Simulation summary

Within r2SCAN+rVV10, WC (10-10) [P-6m2] on a TaON (11-1) [P21/c] substrate (remark: this method failed a lab check: work of separation) is found to have an ideal work of separation (W_sep) of 1.87 J m⁻².

Within r2SCAN+rVV10, Au (100) [Fm-3m] on a ScF3 (100) [Pm-3m] substrate is found to have a minimum distance across the interface d_min of 2.80 angstrom and an interface dipole of 0.0730 eV.

Ag (111) [Fm-3m] on a TmAu (111) [Pm-3m] substrate was studied in r2SCAN+rVV10, where its ideal work of separation (W_sep) equals 2.10 J m⁻², its minimum distance across the interface d_min equals 2.80 angstrom and its Φ(Ag) − Φ(TmAu) equals 0.830 eV.

PbTiO3 (100) [Pm-3m] on a Sb2Se3 (100) [Pnma] substrate was studied in r2SCAN+rVV10 with HSE06 band edges, where its barrier height for holes going from PbTiO3 to Sb2Se3 equals -0.514 eV and its barrier height for electrons going from Sb2Se3 to PbTiO3 equals 0.852 eV.

Within r2SCAN+rVV10, CsBr (110) [Pm-3m] on a HfSiO4 (100) [I41/amd] substrate is found to have an ideal work of separation (W_sep) of 0.657 J m⁻², a minimum distance across the interface d_min of 2.73 angstrom and an interface dipole of -1.95 eV.

Within r2SCAN, ZrSi2 on Ga2AsSb(110) is found to have an interfacial energy of 0.692 J m⁻².

In (110) [I4/mmm] on a NiSi (001) [Pnma] substrate, fit 3 was studied in r2SCAN+rVV10, where its ideal work of separation (W_sep) equals 1.95 J m⁻², its minimum distance across the interface d_min equals 2.71 angstrom and its Φ(In) − Φ(NiSi) equals -0.489 eV.

Within r2SCAN+rVV10, Ti8C5 (01-12) [R-3m] on a C (0001) [P63/mmc] substrate is found to have an ideal work of separation (W_sep) of 0.606 J m⁻², a minimum distance across the interface d_min of 2.47 angstrom and a Φ(Ti8C5) − Φ(C) of -0.665 eV.

Within r2SCAN, a GaZr gate on SiO2 (remark: a learned potential made the glass) is found to have a Φm,eff of 3.88 eV, a work function of the separated electrode of 3.78 eV and an unrelaxed W_sep of 1.17 J m⁻².

Ni3Si (110) [Pm-3m] on a TiAl3 (112) [I4/mmm] substrate, fit 2 was studied in r2SCAN+rVV10, where its ideal work of separation (W_sep) equals 4.50 J m⁻², its minimum distance across the interface d_min equals 2.29 angstrom and its Φ(Ni3Si) − Φ(TiAl3) equals -0.0726 eV.

Cu2HgSiS4 (010) [Pmn21] on a Zr2N2S (0001) [P63/mmc] substrate was studied in r2SCAN+rVV10 with HSE06 band edges, where its barrier height for holes going from Cu2HgSiS4 to Zr2N2S equals 0.0331 eV and its barrier height for electrons going from Zr2N2S to Cu2HgSiS4 equals 0.243 eV.

monolayer WSeS stacked on monolayer Sb2Te3 was studied in r2SCAN+rVV10 with HSE06 band edges, where its barrier height for electrons going from Sb2Te3 to WSeS equals 0.485 eV.

Within r2SCAN+rVV10, Cs2Se3 (110) [Cmc21] on a RbTmS2 (0001) [R-3m] substrate is found to have an ideal work of separation (W_sep) of 0.391 J m⁻², a minimum distance across the interface d_min of 3.27 angstrom and an interface dipole of 1.97 eV.

the Ga0.625In0.375Sb/Ga0.8125In0.1875Sb heterojunction, strained to GaSb (110) was studied in HSE06 with spin–orbit coupling, where its barrier height for electrons going from Ga0.625In0.375Sb to Ga0.8125In0.1875Sb equals -0.00163 eV, its barrier height for holes going from Ga0.625In0.375Sb to Ga0.8125In0.1875Sb equals 0.118 eV and its calculated energy gap of Ga0.8125In0.1875Sb equals 0.452 eV.

Within r2SCAN+rVV10 with HSE06 band edges, CuAlSe2 (110) [I-42d] on a CaF2 (110) [Fm-3m] substrate is found to have a barrier height for holes going from CuAlSe2 to CaF2 of 5.20 eV and a barrier height for electrons going from CaF2 to CuAlSe2 of -1.98 eV.

Within r2SCAN+rVV10, Tm (0001) [P63/mmc] on an Al (111) [Fm-3m] substrate is found to have an ideal work of separation (W_sep) of 2.73 J m⁻², a minimum distance across the interface d_min of 2.84 angstrom and a Φ(Tm) − Φ(Al) of -0.680 eV.

the Ga0.625Al0.375As/Al0.25Ga0.75As0.375P0.625 heterojunction, strained to GaAs (001) was studied in HSE06 with spin–orbit coupling, where its barrier height for electrons going from Ga0.625Al0.375As to Al0.25Ga0.75As0.375P0.625 equals -0.139 eV, its barrier height for holes going from Ga0.625Al0.375As to Al0.25Ga0.75As0.375P0.625 equals 0.103 eV, its calculated energy gap of Ga0.625Al0.375As equals 1.81 eV and its calculated energy gap of Al0.25Ga0.75As0.375P0.625 equals 1.78 eV.

Within r2SCAN+rVV10, monolayer PdS2 on Bi(0001) is found to have an unrelaxed work of adhesion of 0.364 J m⁻², an interlayer distance of 2.78 angstrom, a work function Φ of the contact of 4.16 eV and a sheet-induced vacuum level shift of 0.291 eV.

TiN (100) [Fm-3m] on a TlBiS2 (10-14) [R-3m] substrate was studied in r2SCAN+rVV10 (remark: this method failed a lab check: work of separation), where its ideal work of separation (W_sep) equals 1.05 J m⁻².

Within r2SCAN+rVV10, Al(001) on CaF2(111) (fluorite structure) is found to have an interfacial distance of 2.10 angstrom.

the calcium lead oxide Ca2Pb3O8 [R-3m, no. 166] was studied in r2SCAN, where its volume per atom equals 15.3 Å^3/atom.

AlF3 (11-20) [R-3c] on a Lu2Ti2O7 (110) [Fd-3m] substrate, fit 2 was studied in r2SCAN+rVV10 with HSE06 band edges, where its barrier height for holes going from AlF3 to Lu2Ti2O7 equals -3.18 eV and its barrier height for electrons going from Lu2Ti2O7 to AlF3 equals 3.30 eV.

Al (110) [Fm-3m] on an YB4 (100) [P4/mbm] substrate, fit 2 was studied in r2SCAN+rVV10, where its ideal work of separation (W_sep) equals 2.47 J m⁻², its minimum distance across the interface d_min equals 2.07 angstrom and its Φ(Al) − Φ(YB4) equals 0.567 eV.

NiAl (111) [Pm-3m] on a Ge (111) [Fd-3m] substrate, fit 2 was studied in r2SCAN+rVV10 (remark: this method failed a lab check: work of separation), where its ideal work of separation (W_sep) equals 2.93 J m⁻².

Within HSE06 with spin–orbit coupling, the Al0.1875Ga0.8125As0.3125Sb0.6875/Ga0.4375In0.5625As heterojunction, strained to AlAs0.4375Sb0.5625 (001) is found to have a barrier height for electrons going from Al0.1875Ga0.8125As0.3125Sb0.6875 to Ga0.4375In0.5625As of -0.715 eV, a barrier height for holes going from Al0.1875Ga0.8125As0.3125Sb0.6875 to Ga0.4375In0.5625As of 0.404 eV, a calculated energy gap of Al0.1875Ga0.8125As0.3125Sb0.6875 of 0.818 eV and a calculated energy gap of Ga0.4375In0.5625As of 0.507 eV.

the Hf-Pd-In compound Hf3Pd2In3 [P-62m, no. 189] was studied in r2SCAN, where its bulk modulus B0 equals 125 GPa.

Within r2SCAN+rVV10 with HSE06 band edges, the C (0001) [P63/mmc]/ZnSiN2 (100) [Pna21] contact (remark: this method failed a lab check: a barrier's change between two metals on one substrate) is found to have an n-type barrier height of 2.58 eV and a p-type barrier height of 2.30 eV.

BaAl2O4 (0001) [P6322] on a GeS (100) [Pnma] substrate was studied in r2SCAN+rVV10, where its ideal work of separation (W_sep) equals 0.730 J m⁻², its minimum distance across the interface d_min equals 1.92 angstrom and its interface dipole equals -2.75 eV.

Within r2SCAN, MgB2O4 [Pbcn] is found to have a D_calc of 2.69 g/cc, a decomposition energy (negative if stable) of 69 meV per atom and an energy of cohesion of 6.33 eV/atom.

KMgH3 (100) [Pm-3m] on a LiH (100) [Fm-3m] substrate was studied in r2SCAN+rVV10, where its minimum distance across the interface d_min equals 1.91 angstrom.

Within r2SCAN+rVV10, P63/mmc Tc(10-10) on P3121 BiPO4(0001) (remark: this method failed a lab check: work of separation) is found to have an ideal work of separation (W_sep) of 1.76 J m⁻².

the niobium gallium carbide Nb3GaC [Cmcm, no. 63] was studied in r2SCAN, where its magnetic moment equals 0.00 μ_B/atom.